At the GGA-PBE level, AgGd3Pd2Sc3 (space group P-62m, No. 189) shows a magnetization M of 2.5 μB per atom.
At the GGA-PBE level, B2 LuPd shows a magnetization M of 0.0 μB per atom.
According to GGA-PBE, B2 FeSi has a magnetization M of 0.0 μB per atom. In experiments on FeSi (phase not stated), the saturation moment per atom is 0.1 μB (5 K, disordered alloy, per Fe atom, magnetisation measurements).
At the r²SCAN level, BNa3O3 (space group P63/m, No. 176) shows a magnetization M of 0.0 μB per atom.